Calculated properties

[DFT (PBEsol)] zinc-blende NaCl (remark: doubtful: it includes the strain energy of another functional's geometry): energy relative to the rocksalt structure = 101.5 meV/atom
[PET-MAD-S 1.6 (machine-learned potential)] GeS (P63/mmc) (remark: doubtful: it includes the strain energy of another functional's geometry): energy relative to the rocksalt structure = 61.80 meV/atom
[MACE-MPA-0 (machine-learned potential)] B2 PbTe: energy relative to the rocksalt structure = 221.8 meV/atom
[DFT (LDA)] AgCl (Pm-3m) (remark: doubtful: it includes the strain energy of another functional's geometry): energy relative to the rocksalt structure = 124.6 meV/atom
[r2SCAN+D3(BJ)] LiF (F-43m): energy relative to the rocksalt structure = 71.21 meV/atom
[PET-MAD-S 1.6 (machine-learned potential)] YN (P6_3/mmc): energy relative to the rocksalt structure = 102.4 meV/atom
[MACE-MPA-0 (machine-learned potential)] zinc-blende SrO (F-43m): energy relative to the rocksalt structure = 138.9 meV/atom
[DFT (PBE)] CsCl-type LiCl: energy relative to the rocksalt structure = 282.1 meV/atom
[RPBE] WC-type NbN (P-6m2) (remark: doubtful: it includes the strain energy of another functional's geometry): energy relative to the rocksalt structure = -182.6 meV/atom
[PET-OMat-S (machine-learned potential)] γ-GeTe (remark: doubtful: it includes the strain energy of another functional's geometry): energy relative to the rocksalt structure = -2.35 meV/atom
[PBE+D4] CsCl (P6_3/mmc) (remark: doubtful: it includes the strain energy of another functional's geometry): energy relative to the rocksalt structure = 60.31 meV/atom
[rev-vdW-DF2] PbSe (Cmcm): energy relative to the rocksalt structure = 44.66 meV/atom
[rev-vdW-DF2] PbS (P63/mmc), started as wurtzite: energy relative to the rocksalt structure = 145.9 meV/atom
[GFN1-xTB (tight binding)] VN (P6_3/mmc): energy relative to the rocksalt structure = 118.2 meV/atom
[DFT (PBE)] MgO (F-43m) (remark: doubtful: it includes the strain energy of another functional's geometry): energy relative to the rocksalt structure = 103.0 meV/atom
[PET-OMAD-S (machine-learned potential)] SnSe (Pm-3m): energy relative to the rocksalt structure = 211.2 meV/atom